First-principles data

r2SCAN+rVV10 gives the lithium indium aluminum selenide Li<sub>2</sub>InAlSe<sub>4</sub> in I-4, #82 a lattice thermal conductivity along the most conductive direction at 300 K (BTE, r2SCAN) of 8.33 W m⁻¹ K⁻¹.

r2SCAN+rVV10 gives intermetallic NaCd<sub>3</sub> in Fm-3m, #225 a ratio of the two largest principal plasma energies (smaller/larger) of 1, a total solar absorptance of a smooth, flat surface of 16 %, a visible light transmission (VLT) at 10 nm film thickness of 25 %, a localized surface plasmon resonance quality factor −ε<sub>1</sub>/ε<sub>2</sub> at 633 nm of 2.45, a R(633 nm) of 88 % and a 633 nm reflectivity contrast between light polarizations of 0 points.

HSE06 hybrid DFT predicts that PdIr2F9 in P-1 has a calculated energy band gap of 0.56 eV.

HSE06 hybrid DFT predicts that wurtzite-stannite copper cadmium germanium sulfide in Pmn2<sub>1</sub>, #31 has a heat of formation of -0.54 eV atom⁻¹.

r2SCAN+rVV10 gives Ca3PbSe4 in Pm-3m a theoretical density of 4.99 g/cm3, an energy relative to competing phases of 13 meV/atom and an E<sub>coh</sub> of 4.48 eV atom⁻¹.

r2SCAN meta-GGA gives the (11-20) surface plane of intermetallic Nb<sub>2</sub>PdAl<sub>3</sub> in P6<sub>3</sub>/mmc, #194 a work function Φ of 4.42 eV.

r2SCAN+rVV10 gives 16H polytype of cadmium iodide in P6<sub>3</sub>mc, #186 a CB to CB+1 separation ΔE at the CBM k-point of 0.04 eV, a smallest separation ΔE<sub>min</sub> to the next band for near-edge hole states of 0.00 eV, a lowest hole effective mass in any crystal direction of 1.16 m_0, a m<sub>h</sub>* along the heaviest direction of 2.70 m_0, an energy separation between the VBM and the opposite-spin valence band edge of 0.00 eV and an energy separation between the highest and second-highest valence bands at the VBM k-point of 0.02 eV.

r2SCAN meta-GGA predicts that kawazulite (Bi<sub>2</sub>Te<sub>2</sub>Se) has a shear modulus G of 13 GPa and a Young's modulus of 32 GPa.

r2SCAN+D4 gives the gallium sulfide GaS<sub>2</sub> in P-1, #2 a frequency of the softest optical mode at the Brillouin-zone center of 59 cm^-1, a maximum zone-center phonon frequency with LO-TO splitting of 475 cm^-1 and a max. principal static dielectric constant ε<sub>s</sub> of 11.81.

Boltzmann equation in r2SCAN+rVV10 gives Mg3CdTe4 in P-43m (temperature: 300) an average lattice thermal conductivity at 300 K (r2SCAN+rVV10) of 6.62 W m⁻¹ K⁻¹, a κ<sub>lat</sub> along the lowest-conductivity axis (T = 300 K, BTE, r²SCAN) of 6.62 W m⁻¹ K⁻¹, a r2SCAN Boltzmann-transport lattice thermal conductivity anisotropy (highest/lowest direction) at 300 K of 1.00, a r2SCAN BTE mode-averaged phonon linewidth normalized by frequency at 300 K of 1.06 % and a coherence fraction κ<sub>C</sub>/(κ<sub>P</sub> + κ<sub>C</sub>) at 300 K from r2SCAN BTE calculations of 1.45 %.

HSEsol gives the copper gold sulfide CuAuS in Cmme, #67 a magnetic moment per atom of 0.00 μB per atom.

r2SCAN meta-GGA gives chalcopyrite copper gallium diselenide a r2SCAN electronic dielectric constant of 9.49. In experiments on CuGaSe2 (I-42d), the electronic permittivity is 7.3 (298 K, from refractive index squared).

r2SCAN meta-GGA predicts that the (10-12) surface plane of C40 niobium disilicide in P6<sub>2</sub>22, #180 has a surface energy σ of 2.25 J m⁻².

r2SCAN+rVV10 gives the (0001) surface plane of sodium copper arsenide NaCu<sub>4</sub>As<sub>2</sub> in R-3m, #166 a work function Φ of 2.09 eV.

HSE06 hybrid DFT predicts that wurtzite lithium chloride has a calculated smallest direct gap of 7.41 eV. Experimentally, LiCl (rock-salt, Fm-3m) has a band gap of 9.5 eV (approximate).

Boltzmann equation in r2SCAN, with Sr's mass set to 137.3 gives Sr3(BO3)As in P63/mmc (temperature: 300, mass of: Sr, mass: 137.3) a wave-like tunneling fraction of the lattice thermal conductivity at 300 K from the Boltzmann transport equation in r2SCAN with the mass of one element altered of 4.93 %, a Γ<sub>4ph</sub>/Γ<sub>total</sub> of heat-carrying phonons at 300 K (r2SCAN, BTE, mass of one element changed) of 7.5 %, a Λ<sub>50</sub> at 300 K (phonon BTE, r2SCAN, mass of one element changed) of 29.8 nm, a κ<sub>ph</sub>,a (300 K, r2SCAN BTE, modified mass for one atomic species) of 2.75 W m⁻¹ K⁻¹, a b-axis lattice thermal conductivity at 300 K (BTE, r2SCAN) with the atomic mass of one element changed of 2.75 W m⁻¹ K⁻¹ and a lattice thermal conductivity along the c axis at 300 K (BTE, r2SCAN, one element's mass modified) of 2.37 W m⁻¹ K⁻¹.

r2SCAN meta-GGA predicts that Mn3NiP2 in Pmc21 has a theoretical density of 6.24 g/cm3, an energy relative to competing phases of -11 meV/atom, an E<sub>coh</sub> of 4.13 eV atom⁻¹ and a N(E<sub>F</sub>) of 0.16 per eV per atom.

r2SCAN meta-GGA gives L21 YPd<sub>2</sub>In a ρ<sub>ph</sub>(300 K) along the best-conducting direction (r2SCAN, SOC-corrected where applicable) of 22.36 uOhm cm.

HSE06 hybrid DFT gives Ti3SnO8 in P2/m a calculated smallest direct gap of 3.50 eV, a calculated band gap with SOC of 3.50 eV, a theoretical density of 5.04 g/cm3 and an energy relative to competing phases of 39 meV/atom.

HSE06 hybrid DFT gives SrLaMgTaO<sub>6</sub> in P2<sub>1</sub>, #4 a heat of formation of -3.22 eV atom⁻¹.

harmonic phonons in HSE06 (as a correction to r2SCAN's) predicts that wurtsalt ZnZrN2 in P3m1 has a mean phonon wavenumber at the HSE06 level of 345.3 cm^-1, a harmonic ZPVE at the HSE06 level of 64.2 meV/atom, a minimum phonon frequency over cell-doubling q-points from HSE06 (negative values denote imaginary frequencies) of 60 cm^-1 and a phonon ω<sub>max</sub> (HSE06) of 748 cm^-1.

r2SCAN meta-GGA gives the scandium zirconium nitride ScZr<sub>2</sub>N<sub>3</sub> in Immm, #71 a heat of formation of -2.06 eV atom⁻¹.

AMSET without the carriers' screening of phonons (r2SCAN's bands fitted to HSE06's, with spin-orbit coupling) predicts that the magnesium mercury telluride MgHgTe<sub>2</sub> in R3m, #160 has a μ<sub>p</sub> at 600 K from AMSET of 24 cm²/(V s), a maximum p-type power factor at 600 K from AMSET of 8.4 μW/(cm K²), a Seebeck coefficient calculated with AMSET at 600 K and a hole concentration of 10¹⁹ cm⁻³ of 328 μV K⁻¹, a maximum p-type thermoelectric figure of merit at 600 K (assumed κ<sub>L</sub>) of 0.33, a μ<sub>h</sub> (AMSET, 600 K, second-best axis) of 32 cm²/(V s) and a Fröhlich scattering rate for holes in the pristine material at 600 K of 153.7 per ps.

r2SCAN meta-GGA gives the hafnium cadmium carbide Hf<sub>2</sub>CdC in P6<sub>3</sub>/mmc, #194 a theoretical density of 11.40 g/cm3, an E<sub>coh</sub> of 5.99 eV atom⁻¹ and a N(E<sub>F</sub>) of 0.381 per eV per atom.